According to PBEsol + Landauer transport, W at the Σ9 (221)[1-10] symmetric tilt grain boundary in fcc Ir (substituting for Ir, 4.51 solute atoms per nm²) (remark: the same calculation in r2SCAN missed its lab check on pure metals' clean boundaries; may not be converged) has a solute-induced increase in specific grain boundary resistance of 0.244 fΩ m², a RA of 0.854 fΩ m², a mean reflection coefficient for electrons of 62.8 % and a conductance per area from the Landauer formula of 0.7354 ×10¹⁵ S/m².

According to LAK + Landauer transport, W in fcc Rh (at the Σ7 (321)[-111] STGB) (substituting for Rh, 1.23 solute atoms per nm²) (remark: the same calculation in r2SCAN missed its lab check on pure metals' clean boundaries; the solute hardly binds there; the solute's site lies off the boundary plane; may not be converged) has a solute-induced increase in specific grain boundary resistance of 0.047 fΩ m², a RA of 0.541 fΩ m², a mean reflection coefficient for electrons of 55.8 % and a conductance per area from the Landauer formula of 1.030 ×10¹⁵ S/m².

According to LAK + Landauer transport, P in fcc Cu (at the Σ7 (321)[-111] STGB) (substituting for Cu, 1.05 solute atoms per nm²) (remark: the same calculation in r2SCAN missed its lab check on pure metals' clean boundaries; may not be converged) has a solute-induced increase in specific grain boundary resistance of 0.086 fΩ m², a RA of 0.248 fΩ m², a mean reflection coefficient for electrons of 22.0 % and a conductance per area from the Landauer formula of 0.8899 ×10¹⁵ S/m².

According to LAK + Landauer transport, NiAl (CsCl prototype) with Al replaced by Ru at the Σ5 [001](210) STGB (1.36 solute atoms per nm²) (remark: the same calculation in r2SCAN missed its lab check on pure metals' clean boundaries; may not be converged) has a solute-induced increase in specific grain boundary resistance of 0.16 fΩ m², a RA of 1.01 fΩ m², a mean reflection coefficient for electrons of 50.6 % and a conductance per area from the Landauer formula of 0.5006 ×10¹⁵ S/m².

According to PBEsol + Landauer transport, W substituting for Sc at the Σ3 (112)[1-10] symmetric tilt grain boundary in L12 Al3Sc (1.22 solute atoms per nm²) (remark: the same calculation in r2SCAN missed its lab check on pure metals' clean boundaries; may not be converged) has a solute-induced increase in specific grain boundary resistance of 0.25 fΩ m², a RA of 1.99 fΩ m², a mean reflection coefficient for electrons of 52.9 % and a conductance per area from the Landauer formula of 0.2662 ×10¹⁵ S/m².

At the r2SCAN + Landauer transport level, Co at the (21-31) twin boundary in hcp Ru (substituting for Ru, 3.21 solute atoms per nm²) (remark: this method missed its lab check on pure metals' clean boundaries; what a magnetic solute adds depends strongly on the functional; the functionals differ on the solute's moment; may not be converged) shows a solute-induced increase in specific grain boundary resistance of 0.023 fΩ m², a RA of 0.790 fΩ m², a mean reflection coefficient for electrons of 54.5 % and a conductance per area from the Landauer formula of 0.6896 ×10¹⁵ S/m².

At the r2SCAN + Landauer transport level, Ti on the Si site at the (011) twin boundary in MnP-type NiSi (1.51 solute atoms per nm²) (remark: this method missed its lab check on pure metals' clean boundaries; the solute hardly binds there; the solute's site lies off the boundary plane; may not be converged) shows a solute-induced increase in specific grain boundary resistance of 0.060 fΩ m², a RA of 1.90 fΩ m², a mean reflection coefficient for electrons of 51.7 % and a conductance per area from the Landauer formula of 0.2719 ×10¹⁵ S/m².

According to PBEsol + Landauer transport, RuAl (CsCl prototype) with Al replaced by Mn at the Σ5 [001](210) STGB (0.84 solute atoms per nm²) (remark: the same calculation in r2SCAN missed its lab check on pure metals' clean boundaries; what a magnetic solute adds depends strongly on the functional; may not be converged) has a solute-induced increase in specific grain boundary resistance of 0.080 fΩ m², a RA of 1.78 fΩ m², a mean reflection coefficient for electrons of 70.4 % and a conductance per area from the Landauer formula of 0.3960 ×10¹⁵ S/m².

According to r2SCAN + Landauer transport, F at the grain boundary of a Σ3 (112)[1-10] symmetric tilt bicrystal of fcc Al (substituting for Al, 5.12 solute atoms per nm²) (remark: this method missed its lab check on pure metals' clean boundaries; the solute changed the boundary's structure; may not be converged) has a solute-induced increase in specific grain boundary resistance of 0.381 fΩ m², a RA of 0.720 fΩ m², a mean reflection coefficient for electrons of 50.4 % and a conductance per area from the Landauer formula of 0.7004 ×10¹⁵ S/m².

At the LAK + Landauer transport level, Si at the Σ3 (111)[1-10] STGB in bcc W (interstitial, 5.75 solute atoms per nm²) (remark: the same calculation in r2SCAN missed its lab check on pure metals' clean boundaries; the solute changed the boundary's structure; may not be converged) shows a solute-induced increase in specific grain boundary resistance of 0.59 fΩ m², a RA of 2.27 fΩ m², a mean reflection coefficient for electrons of 62.5 % and a conductance per area from the Landauer formula of 0.2760 ×10¹⁵ S/m².

At the r2SCAN + Landauer transport level, Co substituted for Si at the (113) twin boundary in TiSi2 (C54 structure) (2.79 solute atoms per nm², with a the shortest axis and c the longest) (remark: this method missed its lab check on pure metals' clean boundaries; the solute changed the boundary's structure; may not be converged) shows a solute-induced increase in specific grain boundary resistance of -0.010 fΩ m², a RA of 1.66 fΩ m², a mean reflection coefficient for electrons of 50.0 % and a conductance per area from the Landauer formula of 0.3004 ×10¹⁵ S/m².

At the r2SCAN + Landauer transport level, the Mn-decorated Σ13(431)/[-111] STGB in bcc-Mo (substituting for Mo, 3.95 solute atoms per nm²) (remark: this method missed its lab check on pure metals' clean boundaries; what a magnetic solute adds depends strongly on the functional; the functionals differ on the solute's moment; may not be converged) shows a solute-induced increase in specific grain boundary resistance of 0.096 fΩ m², a RA of 0.907 fΩ m², a mean reflection coefficient for electrons of 51.8 % and a conductance per area from the Landauer formula of 0.5705 ×10¹⁵ S/m².

At the LAK + Landauer transport level, Ni substituting for Al at the Σ5 (310)[001] symmetric tilt grain boundary in θ-CuAl2 (1.1 solute atoms per nm²) (remark: the same calculation in r2SCAN missed its lab check on pure metals' clean boundaries; may include another fault beside the boundary; may not be converged) shows a solute-induced increase in specific grain boundary resistance of 0.069 fΩ m², a RA of 0.593 fΩ m², a mean reflection coefficient for electrons of 35.1 % and a conductance per area from the Landauer formula of 0.5908 ×10¹⁵ S/m².